BaNiO3 (P6_3mc, #186), substitutional tungsten on the nickel site, 1 in 6 by DFT (r2SCAN) => total spin magnetic moment of the cell 2 μ_B, maximum atom-resolved spin moment 1.492 μ_B
spinel CdIn2O4 (Fd-3m, #227), substitutional copper on the indium site, 1 in 8 by DFT-PBEsol => total spin magnetic moment of the cell 2 μ_B, maximum atom-resolved spin moment 0.904 μ_B
Lu2MnSe4 (Fd-3m), S substituting for Se, 6.25% S by DFT (r2SCAN) => total spin magnetic moment of the cell 20 μ_B, maximum atom-resolved spin moment 4.480 μ_B
ordered Sn1.5Ge0.5SiN4 (R3m, #160), neutral silicon on the nitrogen site (next to 1 Ge), 28-atom cell by PBEsol+D3(BJ) (remark: doubtful) => total spin magnetic moment of the cell 0.241 μ_B, maximum atom-resolved spin moment 0.067 μ_B
Mg3Al2Se6 (R3, #146), neutral aluminum on the magnesium site, 33-atom cell by DFT (r2SCAN) => total spin magnetic moment of the cell 1 μ_B, maximum atom-resolved spin moment 0.175 μ_B
I (P2/c, #13), neutral native iodine interstitial, 32-atom cell by rVV10 (remark: doubtful: the moment doesn't fit the electron count, so bands are partly filled on this k-mesh) => total spin magnetic moment of the cell 0.582 μ_B, maximum atom-resolved spin moment 0.067 μ_B
LaYO3 (P-6m2, #187), neutral lanthanum vacancy defect, 30-atom cell by LAK => total spin magnetic moment of the cell 3 μ_B, maximum atom-resolved spin moment 0.230 μ_B
InSiTe3 (P-31m), Mo substituting for In, 1 in 6 by rev-vdW-DF2 (remark: doubtful: the moment doesn't fit the electron count, so bands are partly filled on this k-mesh) => total spin magnetic moment of the cell 2.494 μ_B, maximum atom-resolved spin moment 1.913 μ_B
3C-SiC (F-43m), Mg substituting for Si, 1 in 27 by r2SCAN+D3(BJ)-ATM => total spin magnetic moment of the cell 2 μ_B, maximum atom-resolved spin moment 0.208 μ_B
ordered Cs1.5Rb0.5CdPb (Pm, #6), substitutional indium on the lead site (site 2 of 2), 1 in 8 by DFT-PBEsol => total spin magnetic moment of the cell 0.996 μ_B, maximum atom-resolved spin moment 0.116 μ_B
NbCl2BrI (Immm), neutral Cu interstitial, 30-atom cell by BEEF-vdW => total spin magnetic moment of the cell 0.998 μ_B, maximum atom-resolved spin moment 0.238 μ_B
ScGe2TaO8 (I-4m2, #119), neutral hydrogen interstitial, 24-atom cell by PBEsol+SOC => total spin magnetic moment of the cell 0.957 μ_B, maximum absolute site-resolved orbital moment m_orb 0.044 μ_B
Fe5Sn (P-3m1, #164), neutral tin on the iron site (next to 8 Fe and 3 Sn), 36-atom cell by DFT (r2SCAN) (remark: doubtful) => total spin magnetic moment of the cell 73.33 μ_B
cubic double perovskite Ba2ZnReO6, neutral barium vacancy defect, 40-atom cell by DFT (r2SCAN) => total spin magnetic moment of the cell 2 μ_B, maximum atom-resolved spin moment 0.278 μ_B
MgFeSn2O6 (R3, #146), neutral tin vacancy defect (site 1 of 2), 40-atom cell by hybrid DFT (HSE06) => total spin magnetic moment of the cell 20 μ_B, maximum atom-resolved spin moment 4.157 μ_B
ordered Ge0.5Si0.5O2 (Cmmm, #65), substitutional arsenic on the oxygen site (next to 2 Ge and 1 Si), 1 in 32 by r2SCAN+rVV10 => total spin magnetic moment of the cell 1 μ_B, maximum atom-resolved spin moment 0.379 μ_B
Ge2Bi2Te5 (R3m, #160), substitutional aluminum on the germanium site (site 2 of 2), 1 in 8 by DFT (LDA) (remark: doubtful: the moment doesn't fit the electron count, so bands are partly filled on this k-mesh) => total spin magnetic moment of the cell 0.578 μ_B, maximum atom-resolved spin moment 0.137 μ_B
β-Mg2Si, substitutional selenium on the silicon site, 1 in 16 by SCAN (remark: doubtful) => total spin magnetic moment of the cell 0.181 μ_B, maximum atom-resolved spin moment 0.002 μ_B
TaCo2 (Fd-3m, #227), substitutional indium on the cobalt site, 1 in 16 by DFT (r2SCAN) (remark: doubtful) => total spin magnetic moment of the cell 24.21 μ_B
In6AlSb7 (Imm2, #44), neutral indium vacancy defect (site 2 of 3), 28-atom cell by DFT-PBEsol (remark: doubtful) => total spin magnetic moment of the cell 0.213 μ_B, maximum atom-resolved spin moment 0.047 μ_B
Nb2GaC MAX phase (P63/mmc), Fe substituting for Ga, 12.5% Fe by HSEsol (remark: doubtful) => total spin magnetic moment of the cell 2.857 μ_B
HfSiO4 (I4_1/amd, #141), substitutional vanadium on the hafnium site, 25% V by SOGGA => total spin magnetic moment of the cell 1 μ_B, maximum atom-resolved spin moment 0.996 μ_B
KTiPSe5 (P-1, #2), neutral native potassium interstitial, 32-atom cell by DFT (r2SCAN) (remark: doubtful: two programs disagree under PBEsol) => total spin magnetic moment of the cell 1 μ_B, maximum atom-resolved spin moment 0.460 μ_B
MgVO3 (Cmcm, #63), substitutional cobalt on the magnesium site, 1 in 6 by DFT (r2SCAN) => total spin magnetic moment of the cell 9 μ_B, maximum atom-resolved spin moment 2.541 μ_B
Mg2Cd5HgTe8 (Cm), Sb substituting for Te (site 4 of 6), 6.25% Sb by revTPSS (remark: doubtful: the moment doesn't fit the electron count, so bands are partly filled on this k-mesh) => total spin magnetic moment of the cell 0.528 μ_B, maximum atom-resolved spin moment 0.103 μ_B
CoO8Cl2, Br substituting for Cl in a sheet, 1 in 6 by DFT-PBEsol => total spin magnetic moment of the cell 9 μ_B, maximum atom-resolved spin moment 2.479 μ_B
delafossite ScCuO2 (R-3m, #166), substitutional niobium on the scandium site, 1 in 7 by MGGAC (remark: doubtful) => total spin magnetic moment of the cell 2.008 μ_B, maximum atom-resolved spin moment 1.350 μ_B
CoPtF6 (R-3), Ni substituting for Co, 1 in 4 by SCAN+rVV10 => total spin magnetic moment of the cell 11 μ_B, maximum atom-resolved spin moment 2.741 μ_B
Ba3PtO4 (I4/mmm, #139), neutral barium vacancy defect (4-fold site), 32-atom cell by mBEEF => total spin magnetic moment of the cell 2 μ_B, maximum atom-resolved spin moment 0.339 μ_B
sphalerite ZnTe, substitutional tantalum on the zinc site, 1 in 16 by DFT-PBEsol (remark: doubtful: the cell isn't fully relaxed) => total spin magnetic moment of the cell 2.25 μ_B, maximum atom-resolved spin moment 1.186 μ_B
brownmillerite Sr2In2O5 (Ima2), K substituting for Sr, 12.5% K by B1WC (remark: doubtful: a missing or small moment may come from starting with too little spin, or none) => total spin magnetic moment of the cell 0.000 μ_B, maximum atom-resolved spin moment 0.000 μ_B
ordered InP0.125As0.75Sb0.125 (Cm, #8), substitutional titanium on the indium site (site 8 of 8), 1 in 16 by DFT (LDA) (remark: doubtful: the moment doesn't fit the electron count, so bands are partly filled on this k-mesh) => total spin magnetic moment of the cell 0.872 μ_B, maximum atom-resolved spin moment 0.616 μ_B